Simulation summary

GGA-PBE run on cubic Bi1 Ir1 Se1 (P2₁3, No. 198) finished: density = 12.24 g/cm³, energy above competing phases = -11 meV/atom, cohesive energy = 4.39 eV/atom; vs experiment: density = 12.82 g/cm³ (pyrite type, 298 K, ordered, X-ray density)
r2SCAN+rVV10 run on monoclinic Cl1 F3 Th1 (C2/m, No. 12) finished: density = 6.86 g/cm³, energy above competing phases = 18 meV/atom, cohesive energy = 6.03 eV/atom
r2SCAN+rVV10 run on trigonal silicon diarsenide (P3m1, No. 156) finished: density = 4.42 g/cm³, energy above competing phases = 111 meV/atom, cohesive energy = 3.64 eV/atom, states at Fermi level = 0.14 per eV per atom; vs experiment: SiAs2 (Pbam): density = 4.3 g/cm³
r2SCAN+rVV10 run on Tl2PtI6 (P21/c) finished: density = 7.00 g/cm³, energy above competing phases = -40 meV/atom, cohesive energy = 2.63 eV/atom
r²SCAN run on hexagonal beryllium selenide (P6₃/mmc, No. 194) finished: density = 4.92 g/cm³, energy above competing phases = 565 meV/atom, cohesive energy = 3.54 eV/atom; vs experiment: BeSe (F-43m): cohesive energy = 725 kJ/mol (heats of formation); BeSe (sphalerite, F-43m): density = 4.315 g/cm³
r2SCAN+rVV10 run on orthorhombic As2 F7 Na1 (Pmmn, No. 59) finished: density = 3.72 g/cm³, energy above competing phases = 34 meV/atom, cohesive energy = 3.76 eV/atom
r2SCAN+U run on LiMgVF7 (C2221) finished: density = 3.25 g/cm³, energy above competing phases = 38 meV/atom
GGA-PBE run on rhombohedral Au1 Cs3 Se2 (R-3c, No. 167), without spin polarization finished: density = 4.53 g/cm³, cohesive energy = 2.74 eV/atom